Computed values

- triclinic Cs2Hg3Ge2S8 in P-1, free holes: r²SCAN + SOC highest power factor over relaxation time (900 K) 19 ×10¹⁰ W/(m K² s)
- rhombohedral MgS (magnesium sulfide) in R3m, conduction electrons: r²SCAN + SOC highest power factor over relaxation time (300 K) 3.9 ×10¹⁰ W/(m K² s)
- HgCd4Se5 in R3m, holes: r²SCAN + SOC (remark: The undoped crystal's own electrons and holes change the coefficient by 10 μV/K or more up to 10¹⁸ per cm³ at 600 K and up to 10¹⁹ at 900 K, and the second set's often at heavier doping and lower temperature too. Those values, of which some even have their sign reversed, hang on the gap, and on giving electrons and holes the same relaxation time. r2SCAN usually makes a gap too narrow. HSE06 gives these bands a gap of 0.86 eV) highest power factor over relaxation time (600 K) 13 ×10¹⁰ W/(m K² s), highest power factor over relaxation time (900 K) 26 ×10¹⁰ W/(m K² s)
- orthorhombic scandium molybdate, free holes: HSE (remark: The holes are so heavy that they may hop rather than move in bands, which the calculation assumes) highest power factor over relaxation time (600 K) 8.6 ×10¹⁰ W/(m K² s), highest power factor over relaxation time (900 K) 9.3 ×10¹⁰ W/(m K² s)
- rhombohedral ordered Cd0.8Zn0.2S in R3m, free holes: r²SCAN + SOC highest power factor over relaxation time (300 K) 10 ×10¹⁰ W/(m K² s), highest power factor over relaxation time (600 K) 32 ×10¹⁰ W/(m K² s), highest power factor over relaxation time (900 K) 58 ×10¹⁰ W/(m K² s)
- AgAlO2 in P63/mmc, electrons: HSE06 + SOC highest power factor over relaxation time (900 K) 22 ×10¹⁰ W/(m K² s)